formula, space group, case, lab value, functional, remark, result
Ge₄SiC₃, P3m1, -, -, PW91, -, D(E) averaged from about 0.2 eV below to about 0.2 eV above EF 0.168 states/eV per atom
TaN, -, "(11-20) film, thickness ≈ 7 Å", -, revPBE, -, D(E) averaged from about 0.2 eV below to about 0.2 eV above EF 0.538 states/eV per atom
Ag2In3, P-3m1, "(10-10) surface, 4.1 Å film", -, PW91, -, D(E) averaged from about 0.2 eV below to about 0.2 eV above EF 0.579 states/eV per atom
beta1-Ni₃Si, -, "(111) face, 6.1 Å thick", -, LDA, -, D(E) averaged from about 0.2 eV below to about 0.2 eV above EF 1.036 states/eV per atom
IrO₂, -, "(100) film, thickness ≈ 11 Å", -, GGA-PBEsol, -, D(E) averaged from about 0.2 eV below to about 0.2 eV above EF 0.811 states/eV per atom
ordered In₀.₅Ga₀.₅Sb, Cm, -, -, GGA-PBEsol, -, D(E) averaged from about 0.2 eV below to about 0.2 eV above EF 0.394 states/eV per atom
β-AlNi, -, "(110) face, 16.2 Å thick", -, GGA-PBEsol, -, D(E) averaged from about 0.2 eV below to about 0.2 eV above EF 0.448 states/eV per atom
Nb₂CN, P3m1, "(112̄0) face, 8.3 Å thick", -, GGA-PBE, -, D(E) averaged from about 0.2 eV below to about 0.2 eV above EF 0.527 states/eV per atom
2H-TaS₂, -, "sheet, 3 layers thick", -, r2SCAN+rVV10, -, D(E) averaged from about 0.2 eV below to about 0.2 eV above EF 0.755 states/eV per atom
fcc Al, -, -, -, GGA-PBE, -, D(E) averaged from about 0.2 eV below to about 0.2 eV above EF 0.395 states/eV per atom; average Fermi velocity 15.07 10⁵ m/s
NiCoGeSi, -, "(001) film, ~9 Å thick, indexed on the ordered crystal's axes", -, GGA-PBE, -, D(E) averaged from about 0.2 eV below to about 0.2 eV above EF 0.492 states/eV per atom
Ga₃Lu, Pm3̄m, "(111) face, 7.2 Å thick", -, WC, doubtful, D(E) averaged from about 0.2 eV below to about 0.2 eV above EF 0.519 states/eV per atom
NiAs-type ZrTe, -, -, -, GGA-PBEsol, -, D(E) averaged from about 0.2 eV below to about 0.2 eV above EF 0.372 states/eV per atom
NbZrHfN₃, Imm2, -, -, GGA-PBE, -, D(E) averaged from about 0.2 eV below to about 0.2 eV above EF 0.329 states/eV per atom
B2 RuSi, -, "(110) face, 12.5 Å thick", -, GGA-PBE, doubtful, D(E) averaged from about 0.2 eV below to about 0.2 eV above EF 0.324 states/eV per atom
NbSiAs, -, "(100) film, about 10 Å thick, with Ge for the outermost As", -, r²SCAN, -, D(E) averaged from about 0.2 eV below to about 0.2 eV above EF 0.510 states/eV per atom
NbTiO₄, I4̄m2, "(100) face, 5.9 Å thick", -, LDA, -, D(E) averaged from about 0.2 eV below to about 0.2 eV above EF 0.358 states/eV per atom; maximum atom-resolved spin moment 0.000 Bohr magnetons
PtCo, Pmma, -, "PtCo (CuAuI type, P4/mmm): ordered moment 1.6 μB (for Co, ordered)", AM05, -, D(E) averaged from about 0.2 eV below to about 0.2 eV above EF 1.037 states/eV per atom; average Fermi velocity 3.143 10⁵ m/s; spin polarization near EF -60.17 %; maximum atom-resolved spin moment 1.861 Bohr magnetons
C11b MoGe₂, -, "(001) face, 4.1 Å thick", -, PBE+rVV10L, -, D(E) averaged from about 0.2 eV below to about 0.2 eV above EF 1.330 states/eV per atom
NiCoB₂, Amm2, "(010) face, 4.4 Å thick", -, GGA-PBE, -, D(E) averaged from about 0.2 eV below to about 0.2 eV above EF 0.693 states/eV per atom
Mo₄Ta, R3̄m, "(0001) face, 18.2 Å thick", -, GGA-PBE, -, D(E) averaged from about 0.2 eV below to about 0.2 eV above EF 0.678 states/eV per atom
PdNi, R-3m, "(11-20) surface, 9.4 Å film", -, GGA-PBE, -, D(E) averaged from about 0.2 eV below to about 0.2 eV above EF 1.678 states/eV per atom; spin polarization near EF -82.96 %; maximum atom-resolved spin moment 0.896 Bohr magnetons
CoNi2Si6, I4/mmm, "(100) surface, 3.8 Å film", -, r²SCAN, -, D(E) averaged from about 0.2 eV below to about 0.2 eV above EF 0.424 states/eV per atom
NiHf, -, "(010) film, ~15 Å thick, outermost Hf replaced by Ti", -, GGA-PBE, -, D(E) averaged from about 0.2 eV below to about 0.2 eV above EF 0.927 states/eV per atom
B19 IrW, -, "(001) face, 9.7 Å thick", -, GGA-PBEsol, -, D(E) averaged from about 0.2 eV below to about 0.2 eV above EF 0.849 states/eV per atom
Zr₂Hf₂N₃, R3m, "(112̄0) face, 4.8 Å thick", -, r²SCAN, -, D(E) averaged from about 0.2 eV below to about 0.2 eV above EF 0.719 states/eV per atom
Ag, -, "(111) film, ~12 Å thick, outermost Ag replaced by Al", -, r²SCAN, -, D(E) averaged from about 0.2 eV below to about 0.2 eV above EF 0.307 states/eV per atom
PdRuGeSi, P2₁, "(100) face, 4.8 Å thick", -, GGA-PBEsol, "doubtful: the cells may differ in a second way, such as a distortion that only some of them made, so their differences needn't come from the stated change", D(E) averaged from about 0.2 eV below to about 0.2 eV above EF 0.368 states/eV per atom
CrB-type NbB, -, -, -, GGA-PBEsol, -, D(E) averaged from about 0.2 eV below to about 0.2 eV above EF 0.242 states/eV per atom
Bi₂ZrSr, R3̄m, -, -, GGA-PBEsol, -, D(E) averaged from about 0.2 eV below to about 0.2 eV above EF 0.269 states/eV per atom; average Fermi velocity 5.686 10⁵ m/s
CuSr₂O₄, -, "(001) film, ca. 12 Å thick, in the ordered crystal's own setting, outermost Sr sites occupied by Pb", -, LDA, doubtful, D(E) averaged from about 0.2 eV below to about 0.2 eV above EF 0.330 states/eV per atom
Hf2ZrCN2, P-3m1, "(10-10) surface, 11.3 Å film", -, GGA-PBE, -, D(E) averaged from about 0.2 eV below to about 0.2 eV above EF 0.282 states/eV per atom